reaction AlH(CH3)2* → Al(CH3)2* + H* on Al-terminated RuAl(100) precovered with 1.9 chd per nm², 1.61 nm² cell, chd: 1,3-cyclohexadiene / RPBE//rev-vdW-DF2 (remark: the program warned about an electronic state; the clean surface's cell may differ in width) / change in transition-state energy from the clean surface, with both energies relative to the gas 0.18 eV
NH3* → NH2* + H* on Rh(211) at a MeCp precoverage of 1.7 nm⁻², slab area 1.78 × 10⁻¹⁴ cm² per cell / optB88-vdW//rev-vdW-DF2 (remark: the same calculation in rev-vdW-DF2 missed its lab check on clean surfaces' barriers; the layer has a lower arrangement that the search missed; the clean surface's cell may differ in width) / change in transition-state energy from the clean surface, with both energies relative to the gas 0.30 eV
CH3CH2I* decomposition to CH3CHI* and H* on the (0001) face of ruthenium carrying 2.5 acetylacetonate groups per square nanometer, 1.59 nm² cell, acac: acetylacetonate / rev-vdW-DF2 (remark: this method missed its lab check on clean surfaces' barriers; the barrier may be too high, as the path starts above the reactants' lowest state; the clean surface's cell may differ in width; the clean surface's value is doubtful) / change in transition-state energy from the clean surface, with both energies relative to the gas 1.60 eV
HCOOH* → CHOH* + O* on Ir(111) precovered with 1.9 hfac nm⁻², 1.61 nm² cell, hfac: hexafluoroacetylacetonate / rev-vdW-DF2 (remark: this method missed its lab check on clean surfaces' barriers; the clean surface's cell may differ in width) / change in transition-state energy from the clean surface, with both energies relative to the gas 0.02 eV
reaction HI* → H* + I* on Ni-terminated δ-Ni2Si(100) (axes b < a < c) precovered with 6.7 I per nm², slab area 1.05 × 10⁻¹⁴ cm² per cell / RPBE//rev-vdW-DF2 (remark: the barrier may be too high, as the path starts above the reactants' lowest state; the saddle is mainly another motion than the bond's breaking; the clean surface's value is doubtful) / change in transition-state energy from the clean surface, with both energies relative to the gas 0.82 eV
reaction Ni(dmap)2* → Ni(CH3N(CH3)CH2C(CH3)O)(dmap)* + H* on Al/Ni-terminated NiAl(110) precovered with 21.9 Ni per nm², 1.64 nm² cell, dmap: 1-dimethylamino-2-propoxide / optB88-vdW//rev-vdW-DF2 (remark: the same calculation in rev-vdW-DF2 missed its lab check on clean surfaces' barriers; the clean surface was searched harder than the layer; it binds differently on the clean surface) / change in transition-state energy from the clean surface, with both energies relative to the gas -1.21 eV
reaction Al(CH3)2Cl* → Al(CH3)2* + Cl* on Al-terminated θ-CuAl2(001) precovered with 8.2 Cl per nm², slab area 1.46 × 10⁻¹⁴ cm² per cell / RPBE//rev-vdW-DF2 (remark: the surface itself rearranges; the layer rearranges into a higher form than its reference, and a lower one may exist; only an estimate, as no saddle converged; it binds differently on the clean surface) / change in transition-state energy from the clean surface, with both energies relative to the gas 3.13 eV
reaction MoH2(EtCp)2* + O* → MoH2(cyclo[C(CH2CH2)CHCHCHCH])(EtCp)* + OH* on Mo(110) precovered with 9.1 O per nm², slab area 1.75 × 10⁻¹⁴ cm² per cell / optB88-vdW//rev-vdW-DF2 (remark: the same calculation in rev-vdW-DF2 missed its lab check on clean surfaces' barriers; the clean surface's cell may differ in width) / change in transition-state energy from the clean surface, with both energies relative to the gas 2.00 eV
Si2Cl6* → 2 SiCl3* over Si-precovered, Si-terminated NbSi2(10-12) at an extra Si density of 3.9 nm⁻², slab area 1.53 × 10⁻¹⁴ cm² per cell / RPBE//rev-vdW-DF2 (remark: the search may have missed a lower arrangement of the layer; the clean surface's value is doubtful; DFT didn't follow the whole path; it binds differently on the clean surface) / change in transition-state energy from the clean surface, with both energies relative to the gas 0.06 eV
TaCl5* ⟶ TaCl4* + Cl* on a 7.2 nm⁻² Cl-precovered, Al-terminated Al3Ta(110) surface, slab area 1.4 × 10⁻¹⁴ cm² per cell / RPBE//rev-vdW-DF2 (remark: the barrier may be far too high, as the path may not begin at the reactant's lowest pose; the surface itself rearranges; counts from the reactant's rearranged layer; may include a further rebuilding of the surface; DFT didn't follow the whole path; it binds differently on the clean surface) / change in transition-state energy from the clean surface, with both energies relative to the gas 3.20 eV
reaction Mo((CH3)3CN)2(N(CH3)2)2* → Mo((CH3)3CN)(N(CH3)2)2* + (CH3)3CN* on Si-terminated tetragonal MoSi2(112) precovered with 4.8 Cl per nm², slab area 1.65 × 10⁻¹⁴ cm² per cell / optB88-vdW//rev-vdW-DF2 (remark: the same calculation in rev-vdW-DF2 missed its lab check on clean surfaces' barriers; the surface itself rearranges; the layer rearranges into a higher form than its reference, and a lower one may exist; the clean surface was searched harder than the layer; only an estimate, as no saddle converged; it binds differently on the clean surface; the clean surface's value is doubtful) / change in transition-state energy from the clean surface, with both energies relative to the gas 1.97 eV
reaction SiH4* + I* → SiH3* + HI* on Si-terminated Mo3Si(110) precovered with 5.9 I per nm², slab area 1.35 × 10⁻¹⁴ cm² per cell / RPBE//rev-vdW-DF2 (remark: the clean surface was searched harder than the layer; it binds differently on the clean surface) / change in transition-state energy from the clean surface, with both energies relative to the gas 2.58 eV